Relaxed structures from a DFT study of C on As's site next to Ga on As's site in GaAs (F-43m)

They can include metastable forms and reference structures, such as a clean host or a free molecule. Learned potentials proposed many of the starting structures, and made any amorphous part.

A periodic cell (As126CGa129, net moment 3 μB), relaxed in r2SCAN:
256
Lattice="-11.3357 11.3357 11.3357 11.3357 -11.3357 11.3357 11.3357 11.3357 -11.3357" pbc="T T T"
Ga 11.328 8.512 -8.494
As 7.085 7.088 -7.085
As 12.75 7.087 -7.086
As 9.916 9.938 -7.088
As 7.147 12.82 -7.079
Ga 5.668 5.67 -5.666
Ga 11.338 5.669 -5.665
Ga 8.509 8.512 -5.675
Ga 5.712 11.387 -5.681
As 4.252 7.089 -4.25
As 9.917 7.087 -4.253
As 7.09 9.932 -4.263
As 4.259 12.761 -4.26
As 7.075 4.249 -4.243
As 12.758 4.252 -4.245
As 18.418 4.251 -4.25
Ga 8.508 11.382 -2.877
Ga 5.713 14.184 -2.888
Ga 5.65 2.835 -2.82
Ga 17.001 2.833 -2.831
Ga 2.832 5.671 -2.829
Ga 8.499 5.669 -2.836
Ga 14.182 5.667 -2.821
Ga 5.672 8.512 -2.839
Ga 11.336 8.505 -2.837
Ga 2.841 11.343 -2.842
Ga 2.839 17.006 -2.836
As 1.407 1.425 -1.409
As 7.08 1.415 -1.417
As 18.419 1.419 -1.416
As 4.223 4.247 -1.393
As 9.918 4.252 -1.42
As 15.607 4.254 -1.396
As 1.413 7.083 -1.415
As 7.082 7.088 -1.421
As 12.754 7.087 -1.417
As 4.252 9.923 -1.422
As 9.914 9.945 -1.445
As 1.419 12.75 -1.419
As 7.089 12.763 -1.431
As 4.275 15.583 -1.445
As 1.417 18.424 -1.415
Ga 5.658 0.004 0.002
Ga 17.003 0.003 0
Ga -0.013 0.05 0.045
Ga 2.78 2.847 0.045
Ga 8.501 2.83 -0.005
Ga 14.171 2.833 -0.002
Ga 19.829 2.83 0.021
Ga 0.002 5.674 0.021
Ga 5.66 5.67 -0.003
Ga 11.336 5.668 -0.001
Ga 2.833 8.502 -0.005
Ga 8.5 8.516 -0.016
Ga -0.001 11.33 -0.001
Ga 5.67 11.341 -0.01
Ga 11.329 11.328 0.004
Ga 2.848 14.171 -0.017
Ga 8.495 14.168 0.002
Ga 0.001 17.006 0.001
As 1.405 -1.405 1.422
As 7.08 -1.415 1.414
As 12.75 -1.415 1.418
As 18.42 -1.412 1.417
As 4.237 1.427 1.421
As 9.919 1.408 1.406
As 15.588 1.42 1.416
As 7.086 4.255 1.411
As 12.753 4.251 1.415
As 4.244 7.084 1.415
As 9.917 7.094 1.406
As 1.414 9.911 1.418
As 7.081 9.921 1.412
As -1.417 12.749 1.417
As 4.25 12.75 1.413
As 1.424 15.585 1.408
As 7.079 15.59 1.418
As -1.417 18.423 1.417
As -1.411 1.484 1.48
As 1.338 4.238 1.483
As -1.434 7.012 1.483
Ga 5.652 -2.82 2.832
Ga 11.336 -2.835 2.834
Ga 17.006 -2.825 2.835
Ga 2.791 0.045 2.84
Ga 8.502 -0.002 2.829
Ga 14.176 0.005 2.834
Ga 19.829 0.028 2.826
Ga 5.67 2.832 2.828
Ga 11.336 2.83 2.827
Ga 17.024 2.83 2.826
Ga 2.801 5.672 2.817
Ga 8.502 5.671 2.828
Ga 14.176 5.661 2.838
Ga -0.008 8.478 2.821
Ga 5.659 8.5 2.83
Ga 11.334 8.499 2.835
Ga -2.831 11.328 2.837
Ga 2.83 11.329 2.831
Ga 8.497 11.334 2.834
Ga 0.003 14.17 2.829
Ga 5.663 14.166 2.834
Ga -2.834 17.008 2.835
Ga 2.831 17.005 2.832
Ga -0.252 3.072 3.047
Ga -2.627 5.441 3.041
As 7.074 -4.242 4.249
As 4.223 -1.392 4.247
As 1.328 1.493 4.227
C -1.452 4.24 4.216
As 4.245 4.263 4.236
As 9.919 4.251 4.248
As 15.601 4.252 4.248
As -4.186 7.011 4.233
As 7.084 7.087 4.247
As -1.419 9.901 4.25
As 1.414 12.75 4.249
As 12.759 -4.243 4.254
As 9.918 -1.416 4.251
As 15.609 -1.391 4.254
As 7.084 1.418 4.25
As 12.753 1.419 4.25
As 1.344 7.006 4.263
As 12.754 7.084 4.25
As 4.222 9.891 4.253
As 9.918 9.919 4.25
As -4.251 12.749 4.251
As 7.073 12.744 4.252
As -1.417 15.586 4.252
As 4.248 15.587 4.25
Ga -2.621 3.072 5.415
Ga -0.298 5.444 5.37
Ga 2.846 2.804 5.63
Ga 5.666 -5.668 5.669
Ga 11.338 -5.665 5.668
Ga 2.831 -2.831 5.669
Ga 8.502 -2.837 5.667
Ga 14.183 -2.818 5.667
Ga 0.004 0.025 5.672
Ga 5.672 -0.009 5.662
Ga 11.338 0.001 5.668
Ga 8.505 2.83 5.669
Ga 14.178 2.843 5.659
Ga -5.647 5.674 5.67
Ga 5.668 5.664 5.662
Ga 11.336 5.671 5.67
Ga -2.848 8.478 5.66
Ga 2.78 8.454 5.658
Ga 8.501 8.501 5.668
Ga -5.669 11.33 5.667
Ga -0.01 11.329 5.659
Ga 5.648 11.319 5.665
Ga -2.84 14.17 5.671
Ga 2.83 14.167 5.667
Ga 8.495 14.166 5.669
As -1.441 1.494 6.995
As -4.184 4.238 7.006
Ga 1.335 4.299 7.003
As -1.406 7.006 7.012
As 12.751 -7.084 7.087
As 9.918 -4.252 7.087
As 4.251 -4.249 7.087
As 1.412 -1.413 7.08
As 7.086 -1.422 7.09
As 12.754 -1.414 7.085
As 4.25 1.415 7.084
As 9.918 1.409 7.092
As 7.086 4.25 7.083
As 12.754 4.252 7.084
As -7.083 7.083 7.081
As 4.248 7.084 7.076
As 9.921 7.093 7.092
As -4.251 9.911 7.083
As 1.406 9.909 7.075
As 7.085 9.921 7.082
As 4.246 12.75 7.084
As -7.088 12.75 7.087
As -1.42 12.75 7.083
Ga -0.012 8.454 8.449
Ga 11.327 -8.493 8.51
Ga 8.506 -5.675 8.509
Ga 5.672 -2.841 8.51
Ga 11.337 -2.835 8.505
Ga 2.831 -0.006 8.5
Ga 8.505 -0.015 8.516
Ga -0.038 2.805 8.514
Ga 5.671 2.833 8.5
Ga 11.338 2.833 8.501
Ga -2.851 5.672 8.469
Ga 2.83 5.679 8.498
Ga 8.504 5.668 8.501
Ga -5.673 8.502 8.501
Ga 5.67 8.508 8.505
Ga 11.334 8.518 8.516
Ga -8.51 11.342 8.509
Ga -2.837 11.329 8.498
Ga 2.825 11.329 8.494
Ga 8.501 11.34 8.508
Ga -0.002 14.167 8.499
As 9.915 -7.084 9.933
As 7.09 -4.258 9.928
As 4.252 -1.419 9.92
As 9.915 -1.443 9.942
As 1.416 1.415 9.918
As 7.085 1.412 9.921
As 4.242 4.247 9.91
As -1.432 4.263 9.912
As 9.92 4.251 9.919
As -4.253 7.083 9.912
As 1.407 7.085 9.917
As 7.084 7.086 9.916
As -7.09 9.922 9.92
As -1.415 9.891 9.891
As 4.246 9.919 9.915
As 9.922 9.944 9.942
As 1.416 12.75 9.914
Ga 2.841 -2.84 11.34
Ga 5.672 -0.009 11.34
Ga 2.831 2.833 11.339
Ga 8.503 2.832 11.335
Ga -5.67 5.67 11.328
Ga -0.006 5.664 11.336
Ga 5.668 5.675 11.337
Ga -8.507 8.511 11.34
Ga -2.838 8.499 11.327
Ga 2.836 8.508 11.339
Ga 8.503 8.511 11.338
Ga -0.003 11.319 11.316
Ga 5.708 -5.678 11.377
Ga 8.51 -2.88 11.38
As -7.089 7.088 12.75
As 7.142 -7.077 12.811
As 4.259 -4.258 12.758
As 1.421 -1.422 12.754
As 7.09 -1.429 12.759
As -1.418 1.418 12.752
As 4.253 1.412 12.753
As 7.083 4.249 12.751
As 1.414 4.251 12.754
As -1.421 7.087 12.753
As 4.248 7.086 12.753
Ga 5.711 -2.881 14.18
Ga 2.847 -0.015 14.173
Ga 0.001 2.83 14.173
Ga 5.667 2.832 14.171
Ga -2.84 5.671 14.17
Ga 2.832 5.668 14.172
As 4.274 -1.443 15.583
As 1.423 1.409 15.586
As -1.42 4.251 15.587
As 4.25 4.251 15.588
Ga 2.836 -2.834 17.005
Ga -0.001 0.001 17.006
Ga 2.832 2.833 17.006
As 1.417 -1.414 18.423
As -1.418 1.419 18.421

A periodic cell (As126CGa129, net moment 3 μB), relaxed in HSE06:
256
Lattice="-11.3671 11.3671 11.3671 11.3671 -11.3671 11.3671 11.3671 11.3671 -11.3671" pbc="T T T"
Ga 11.359 8.536 -8.517
As 7.106 7.107 -7.103
As 12.786 7.106 -7.105
As 9.944 9.966 -7.107
As 7.169 12.858 -7.097
Ga 5.684 5.686 -5.681
Ga 11.37 5.684 -5.68
Ga 17.049 5.683 -5.682
Ga 8.533 8.536 -5.69
Ga 5.729 11.419 -5.696
As 7.095 4.26 -4.254
As 12.794 4.263 -4.256
As 18.469 4.262 -4.261
As 4.265 7.108 -4.262
As 9.945 7.107 -4.264
As 12.783 9.948 -4.267
As 7.11 9.959 -4.274
As 4.271 12.796 -4.272
Ga 8.53 11.413 -2.885
Ga 5.728 14.221 -2.894
Ga 5.666 2.843 -2.827
Ga 17.048 2.84 -2.839
Ga 2.84 5.686 -2.837
Ga 8.523 5.685 -2.844
Ga 14.221 5.682 -2.829
Ga 5.688 8.536 -2.848
Ga 11.366 8.527 -2.843
Ga 2.849 11.374 -2.85
Ga 2.846 17.053 -2.843
As 1.411 1.429 -1.412
As 18.47 1.423 -1.42
As 4.235 4.258 -1.396
As 9.946 4.263 -1.424
As 15.65 4.265 -1.4
As 1.418 7.103 -1.419
As 7.101 7.107 -1.425
As 12.789 7.106 -1.42
As 4.264 9.95 -1.426
As 9.941 9.972 -1.448
As 1.423 12.785 -1.423
As 7.108 12.797 -1.434
As 4.286 15.625 -1.448
As 1.421 18.475 -1.418
Ga 5.674 0.004 0.002
Ga 17.051 0.003 0.001
Ga -0.013 0.051 0.047
Ga 8.526 2.838 -0.005
Ga 14.211 2.84 -0.001
Ga 19.884 2.837 0.02
Ga 2.788 2.854 0.045
Ga 0.001 5.69 0.02
Ga 5.676 5.685 -0.003
Ga 11.368 5.683 -0.001
Ga 2.841 8.526 -0.006
Ga 8.522 8.539 -0.015
Ga 0 11.361 -0.001
Ga 5.685 11.371 -0.009
Ga 11.359 11.354 0.009
Ga 2.856 14.21 -0.017
Ga 8.516 14.206 0.005
Ga 0.001 17.053 0.002
Ga 5.68 17.052 -0.007
As 1.409 -1.408 1.428
As 12.785 -1.418 1.423
As 18.472 -1.415 1.423
As 4.249 1.43 1.425
As 9.948 1.411 1.409
As 15.63 1.423 1.421
As 7.106 4.266 1.414
As 12.788 4.262 1.419
As 4.255 7.102 1.419
As 9.944 7.113 1.41
As 1.419 9.939 1.421
As 7.099 9.947 1.418
As 12.793 9.939 1.424
As -1.42 12.784 1.422
As 4.262 12.785 1.418
As 9.943 12.787 1.423
As 1.428 15.627 1.412
As 7.097 15.633 1.424
As -1.42 18.474 1.423
As 4.257 18.474 1.418
As -1.414 1.491 1.485
As 1.341 4.249 1.486
As -1.441 7.031 1.485
Ga 5.668 -2.829 2.839
Ga 11.367 -2.843 2.843
Ga 17.055 -2.832 2.845
Ga 2.798 0.046 2.847
Ga 8.527 -0.004 2.836
Ga 14.215 0.005 2.843
Ga 19.885 0.03 2.835
Ga 5.688 2.839 2.834
Ga 11.368 2.837 2.835
Ga 17.07 2.837 2.834
Ga 2.807 5.686 2.82
Ga 8.527 5.686 2.836
Ga 14.215 5.675 2.847
Ga -0.01 8.502 2.825
Ga 5.674 8.521 2.839
Ga 11.366 8.521 2.844
Ga -2.839 11.359 2.845
Ga 2.837 11.36 2.839
Ga 8.519 11.364 2.844
Ga 0.003 14.208 2.837
Ga 5.678 14.205 2.843
Ga -2.84 17.054 2.844
Ga 2.839 17.052 2.84
Ga -2.64 5.453 3.044
Ga -0.258 3.088 3.054
As 1.325 1.498 4.237
C -1.462 4.257 4.222
As 4.26 4.278 4.245
As -4.199 7.031 4.243
As 7.093 -4.254 4.262
As 12.795 -4.254 4.266
As 4.235 -1.396 4.258
As 9.946 -1.421 4.263
As 15.654 -1.394 4.267
As 7.105 1.42 4.261
As 12.788 1.423 4.263
As 9.947 4.262 4.26
As 15.644 4.263 4.26
As 1.349 7.028 4.27
As 7.105 7.106 4.259
As 12.789 7.102 4.263
As -1.423 9.928 4.261
As 4.233 9.916 4.265
As 9.946 9.946 4.263
As -4.263 12.784 4.264
As 1.418 12.785 4.261
As 7.092 12.778 4.265
As -1.42 15.628 4.265
As 4.259 15.63 4.263
Ga -2.63 3.088 5.426
Ga -0.329 5.49 5.355
Ga 2.883 2.782 5.623
Ga 11.37 -5.681 5.684
Ga 2.84 -2.84 5.684
Ga 8.527 -2.847 5.683
Ga 14.224 -2.825 5.683
Ga 0.005 0.022 5.689
Ga 5.692 -0.013 5.677
Ga 11.37 0 5.684
Ga 8.531 2.836 5.684
Ga 14.217 2.851 5.676
Ga -5.664 5.691 5.685
Ga 5.689 5.676 5.677
Ga 11.367 5.686 5.687
Ga -2.859 8.502 5.675
Ga 2.785 8.48 5.674
Ga 8.526 8.524 5.684
Ga 5.663 11.35 5.682
Ga -5.685 11.361 5.684
Ga -0.012 11.36 5.673
Ga -2.847 14.208 5.687
Ga 2.838 14.206 5.683
Ga 8.518 14.204 5.685
As -1.447 1.498 7.009
As -4.198 4.249 7.025
Ga 1.342 4.308 7.026
As -1.413 7.028 7.033
As 12.787 -7.104 7.106
As 4.263 -4.262 7.107
As 9.946 -4.265 7.107
As 7.107 -1.428 7.11
As 12.79 -1.418 7.105
As 4.269 1.411 7.11
As 9.946 1.412 7.112
As 7.109 4.262 7.103
As 12.789 4.263 7.104
As -7.103 7.103 7.102
As 4.267 7.109 7.089
As 9.949 7.113 7.112
As -4.264 9.939 7.103
As 1.41 9.938 7.095
As 7.106 9.948 7.102
As -7.108 12.785 7.107
As -1.424 12.785 7.103
As 4.258 12.784 7.104
Ga 11.358 -8.516 8.534
Ga 8.53 -5.692 8.532
Ga 5.688 -2.85 8.533
Ga 11.369 -2.843 8.528
Ga 2.84 -0.013 8.524
Ga 8.53 -0.017 8.54
Ga 5.693 2.839 8.523
Ga 11.369 2.841 8.525
Ga -2.864 5.686 8.491
Ga 8.529 5.685 8.526
Ga -5.69 8.526 8.525
Ga -0.01 8.48 8.47
Ga 5.69 8.534 8.53
Ga 11.366 8.542 8.541
Ga -8.534 11.374 8.534
Ga -2.846 11.36 8.521
Ga 2.834 11.36 8.519
Ga 8.526 11.372 8.532
Ga -0.001 14.206 8.522
Ga -0.062 2.782 8.567
Ga 2.875 5.731 8.56
As 4.265 -1.426 9.95
As -1.439 4.278 9.944
As 4.261 4.252 9.945
As 9.948 4.262 9.947
As -4.265 7.102 9.94
As 7.106 7.106 9.946
As -7.11 9.949 9.948
As -1.419 9.917 9.917
As 4.259 9.947 9.944
As -4.267 12.785 9.946
As 1.42 12.784 9.942
As 9.943 -7.104 9.961
As 7.109 -4.272 9.955
As 9.943 -1.448 9.97
As 1.426 1.411 9.953
As 7.106 1.414 9.95
As 1.405 7.109 9.952
As 9.95 9.973 9.971
Ga -0.003 11.35 11.347
Ga 5.723 -5.693 11.407
Ga 2.849 -2.85 11.372
Ga 8.532 -2.889 11.41
Ga 5.688 -0.01 11.372
Ga 2.839 2.839 11.378
Ga 8.528 2.84 11.368
Ga -0.007 5.676 11.373
Ga 5.688 5.692 11.372
Ga -8.532 8.535 11.372
Ga -2.846 8.521 11.359
Ga 2.846 8.535 11.374
Ga 8.528 8.535 11.372
As 7.159 -7.098 12.843
As 4.271 -4.272 12.794
As 7.11 -1.433 12.794
As 4.266 1.414 12.791
As 1.419 4.262 12.794
As 7.104 4.26 12.789
As -1.425 7.106 12.79
As 4.261 7.106 12.791
As -4.267 9.947 12.784
Ga 5.726 -2.888 14.217
Ga 2.855 -0.017 14.214
Ga 0 2.836 14.215
Ga 5.684 2.84 14.212
Ga -2.849 5.686 14.211
Ga 2.842 5.685 14.214
As 4.286 -1.448 15.627
As 1.428 1.412 15.63
As -1.424 4.262 15.632
As 4.263 4.262 15.632
Ga 2.844 -2.843 17.053
Ga -0.001 0 17.054
Ga 2.84 2.841 17.053
As 1.421 -1.419 18.474
As -1.422 1.423 18.473

A periodic cell (As126CGa129, net moment 1 μB), relaxed in HSE06:
256
Lattice="-11.3671 11.3671 11.3671 11.3671 -11.3671 11.3671 11.3671 11.3671 -11.3671" pbc="T T T"
Ga 8.541 11.353 -8.522
As 9.97 9.918 -7.108
As 7.112 12.778 -7.105
Ga 5.68 5.687 -5.682
Ga 11.381 5.69 -5.683
Ga 8.526 8.523 -5.683
Ga 14.207 8.485 -5.693
Ga 5.682 11.366 -5.682
Ga 11.375 11.351 -5.685
As 7.101 4.263 -4.261
As 15.669 6.994 -4.307
As 4.261 7.111 -4.256
As 9.946 7.101 -4.266
As 7.104 9.947 -4.262
As 12.801 9.923 -4.264
As 4.265 12.793 -4.264
As 9.951 12.778 -4.262
Ga 14.176 5.664 -2.865
Ga 5.681 2.838 -2.839
Ga 2.839 5.685 -2.839
Ga 8.526 5.681 -2.845
Ga 5.679 8.539 -2.83
Ga 11.361 8.521 -2.843
Ga 2.847 11.375 -2.84
Ga 8.52 11.369 -2.838
Ga 5.679 14.219 -2.839
Ga 2.844 17.046 -2.839
As 12.795 1.431 -1.433
As 18.483 1.441 -1.434
As 4.26 4.26 -1.419
As 9.968 4.257 -1.447
As 15.612 4.285 -1.409
As 1.428 7.112 -1.414
As 7.101 7.1 -1.427
As 12.788 7.101 -1.427
As 9.943 9.945 -1.424
As 4.267 9.973 -1.4
As 7.097 12.794 -1.418
As 4.26 15.632 -1.414
As 1.425 18.467 -1.416
Ga 17.046 0.003 -0.002
Ga 2.838 2.838 0
Ga 8.538 2.84 -0.015
Ga 14.199 2.841 0.013
Ga 0.025 5.695 0.03
Ga 5.682 5.683 0
Ga 11.363 5.682 -0.006
Ga 2.847 8.535 0.005
Ga 8.518 8.521 -0.01
Ga 14.206 8.521 -0.003
Ga 0.002 11.374 0.003
Ga 5.673 11.413 0.038
Ga 11.359 11.369 -0.002
Ga 2.834 14.198 0.002
Ga 8.478 14.214 0.036
Ga 0.032 17.048 0.031
Ga 2.848 19.849 0.039
Ga 0.003 22.728 0.003
As 18.477 -1.419 1.417
As -1.419 1.417 1.422
As 4.262 1.413 1.422
As 9.944 1.414 1.419
As 15.63 1.424 1.423
As 1.437 4.26 1.439
As 7.111 4.259 1.412
As 12.779 4.266 1.428
As -1.414 7.115 1.436
As 4.264 7.105 1.423
As 9.942 7.107 1.416
As 15.623 7.108 1.431
As 7.091 9.937 1.403
As 12.783 9.947 1.416
As 1.422 9.952 1.422
As -1.423 12.792 1.422
As 9.936 12.793 1.418
As -1.415 18.467 1.425
As 1.426 21.301 1.425
As 4.26 12.853 1.47
As 1.46 15.622 1.456
As 7.025 15.611 1.473
As 4.243 18.394 1.478
Ga 2.846 -0.014 2.846
Ga 8.522 -0.013 2.844
Ga 14.204 -0.004 2.843
Ga 0.004 2.838 2.846
Ga 5.686 2.84 2.837
Ga 11.359 2.836 2.845
Ga 17.055 2.841 2.848
Ga -2.837 5.69 2.849
Ga 8.522 5.685 2.839
Ga 14.2 5.689 2.85
Ga 5.677 8.531 2.845
Ga 11.349 8.541 2.841
Ga 2.834 11.391 2.83
Ga 8.476 11.386 2.811
Ga 0.01 14.201 2.836
Ga -2.839 17.046 2.845
Ga 0.043 19.848 2.848
Ga 2.854 5.685 2.854
Ga 0.007 8.538 2.852
Ga -2.838 11.388 2.86
Ga 5.429 14.435 3.028
Ga 3.009 16.809 3.001
As 6.997 12.814 4.17
C 4.21 15.608 4.199
As 1.486 18.391 4.241
As 9.915 -1.459 4.269
As 4.269 -1.448 4.265
As 15.627 -1.423 4.262
As 1.426 1.412 4.265
As 7.103 1.416 4.26
As 12.775 1.41 4.264
As -1.418 4.26 4.265
As 4.272 4.26 4.272
As 9.941 4.263 4.263
As 15.626 4.263 4.265
As -4.255 7.115 4.268
As 1.425 7.106 4.267
As 7.104 7.107 4.261
As 12.773 7.115 4.263
As -1.396 9.979 4.271
As 4.256 9.958 4.255
As 9.915 9.975 4.253
As -4.266 12.801 4.273
As 1.482 12.856 4.263
As -1.411 15.632 4.26
Ga 5.214 16.99 5.196
Ga 3.04 14.447 5.425
Ga 8.446 14.157 5.563
Ga 8.494 -2.889 5.715
Ga 14.203 -2.846 5.683
Ga 5.677 -0.006 5.676
Ga 11.349 -0.021 5.683
Ga -2.838 2.837 5.685
Ga 2.839 2.841 5.688
Ga 8.522 2.839 5.683
Ga 14.201 2.837 5.684
Ga -5.681 5.688 5.684
Ga 0.002 5.685 5.685
Ga 5.692 5.685 5.69
Ga 11.362 5.686 5.685
Ga -2.826 8.545 5.684
Ga 2.85 8.532 5.676
Ga 8.523 8.532 5.68
Ga 14.202 8.529 5.685
Ga -5.686 11.372 5.687
Ga 0.045 11.42 5.675
Ga 5.688 11.382 5.671
Ga 11.355 11.374 5.679
Ga -2.838 14.223 5.681
As 4.223 12.852 6.993
As 1.479 15.612 7.022
As 12.784 -7.103 7.105
As 9.959 -4.253 7.133
As 7.099 -1.423 7.1
As 12.797 -1.413 7.104
As 4.263 1.416 7.103
As 9.941 1.417 7.102
As -4.26 4.262 7.103
As 1.414 4.26 7.112
As 7.113 4.263 7.113
As 12.784 4.264 7.103
As -1.419 7.108 7.103
As 4.264 7.108 7.104
As 9.944 7.109 7.106
As -4.262 9.951 7.105
As 1.423 9.954 7.092
As 7.1 9.955 7.096
As 12.779 9.951 7.106
As -7.111 12.782 7.113
As -1.415 12.797 7.097
Ga 7.34 -7.223 7.284
Ga 11.35 -8.513 8.523
Ga 5.708 -2.879 8.498
Ga 11.382 -2.825 8.532
Ga 2.843 -0.009 8.522
Ga 8.527 -0.004 8.529
Ga -0.014 2.841 8.537
Ga 5.685 2.839 8.523
Ga 11.364 2.841 8.524
Ga -2.842 5.685 8.526
Ga 2.842 5.685 8.522
Ga 8.537 5.685 8.538
Ga -5.685 8.527 8.525
Ga 0.003 8.533 8.519
Ga 5.687 8.532 8.521
Ga 11.368 8.525 8.531
Ga -8.53 11.356 8.54
Ga -2.836 11.373 8.519
Ga 2.84 11.407 8.477
Ga 8.529 11.371 8.508
Ga 0.04 14.217 8.477
Ga 8.519 -5.603 8.614
Ga 5.566 14.145 8.552
As 12.776 -9.945 9.943
As 4.265 -1.453 9.919
As 1.42 1.415 9.942
As 7.103 1.418 9.944
As 12.785 1.422 9.94
As 4.264 4.263 9.942
As -4.266 7.104 9.943
As 1.42 7.11 9.94
As 7.105 7.108 9.947
As -1.419 9.95 9.941
As 4.261 9.978 9.915
As 9.944 9.952 9.944
As -4.263 12.781 9.948
As 9.97 -7.078 9.976
As 7.109 -4.205 10.016
As 9.95 -1.415 9.953
As -1.446 4.258 9.966
As 9.964 4.265 9.965
As -7.112 9.922 9.967
Ga 8.539 -8.507 11.373
Ga 5.687 -5.674 11.383
Ga 8.534 -2.797 11.414
Ga 5.683 -0.016 11.354
Ga 2.843 2.838 11.36
Ga 8.526 2.842 11.368
Ga -5.68 5.689 11.377
Ga -0.004 5.683 11.361
Ga 5.682 5.686 11.365
Ga -2.841 8.522 11.358
Ga 2.842 8.543 11.35
Ga 8.532 8.524 11.367
Ga -5.686 11.354 11.371
Ga 0.003 11.371 11.358
As 7.106 -7.101 12.796
As 7.101 -1.395 12.818
As 4.261 1.412 12.777
As 1.424 4.264 12.778
As 7.102 4.264 12.786
As -1.427 7.101 12.784
As 4.258 7.114 12.778
As -4.263 9.927 12.794
As 1.416 9.947 12.785
Ga 5.683 -2.838 14.217
Ga 2.839 -0.001 14.206
Ga 0.001 2.842 14.198
Ga 5.681 2.84 14.204
Ga -2.856 5.656 14.174
Ga 2.837 5.687 14.205
Ga -5.692 8.489 14.198
Ga -0.007 8.517 14.208
Ga 5.681 8.526 14.205
As 4.258 -1.417 15.634
As 1.418 1.423 15.626
As -1.43 4.257 15.612
As 4.259 4.264 15.627
As 1.409 7.097 15.633
As 7.103 7.105 15.627
As -4.302 7.001 15.654
Ga 2.838 2.84 17.053
Ga -0.021 5.674 17.058
As -1.45 1.45 18.448
As 4.259 -4.261 18.471
